DFT results

Mn6Nb7(10-11) in R-3m, #166, 4.2-Å-thick slab by r2SCAN -> surface energy 2.3 J/m²
NiRu(11-20) in P3m1, #156, 6.6-Å-thick slab by r2SCAN (remark: doubtful: it includes the strain energy of another functional's geometry) -> surface energy 2.9 J/m²
CoO6Pt2(11-20) in P-31m, #162, 10.2-Å-thick slab by HISS (remark: doubtful: it includes the strain energy of another functional's geometry) -> surface energy 1.4 J/m²
PdTe5(100) in P2/m, #10, 20.3-Å-thick slab by r2SCAN-L (remark: doubtful: it includes the strain energy of another functional's geometry) -> surface energy 0.3 J/m²
BaRhZn2(11-20) in R3m, #160, 6.5-Å-thick slab by PET-OMat-S (machine-learned potential) -> surface energy 0.6 J/m²
Cr3Co in Cmcm, (001) surface, 8.0 Å film by PET-OMat-S (machine-learned potential) -> surface energy 2.7 J/m²
BaSr4Zn in P4/mmm, (101) surface, 11.6 Å film by HSE06 (remark: doubtful: it includes the strain energy of another functional's geometry) -> surface energy 0.5 J/m²
Mo2TaW(100) in Immm, #71, 11.1-Å-thick slab by LDA (remark: doubtful: it includes the strain energy of another functional's geometry) -> surface energy 4.0 J/m²
PdSr2Zn(11-20) in R3m, #160, 6.6-Å-thick slab by HSE06 (remark: doubtful: it includes the strain energy of another functional's geometry) -> surface energy 0.6 J/m²
η-AuSn4(001) in Ccce, #68, 6.5-Å-thick slab by optB88-vdW (remark: doubtful: it includes the strain energy of another functional's geometry) -> surface energy 0.5 J/m²
BiS6Sc3(010) in P2_1/m, #11, 5.6-Å-thick slab by TM (remark: doubtful: it includes the strain energy of another functional's geometry) -> surface energy 0.9 J/m²
PtSi(110) in I4/mcm, #140, 11.6-Å-thick slab by MS-PBEl (remark: doubtful: it includes the strain energy of another functional's geometry) -> surface energy 0.9 J/m²